DFT results

1. ordered Mn$_3$Si$_{0.75}$Ge$_{0.25}$ [Pm$\bar{3}$m]: r2SCAN (remark: doubtful) Mn$_3$Si–Mn$_3$Ge mixing energy (Fm$\bar{3}$m endmembers as reference) 4.027 meV/atom